Calculated properties

1. amorphous InGaZnO4 of low density (4.75 g/cm³), Zn atom (bonded to 4 O at 1.87 to 2.05 Å), defect-free, quenched sample 5: LAK on r²SCAN geometries (remark: such values missed their lab check; a learned potential made the glass) ⁶⁷Zn NQCC (C_Q) 27.4 MHz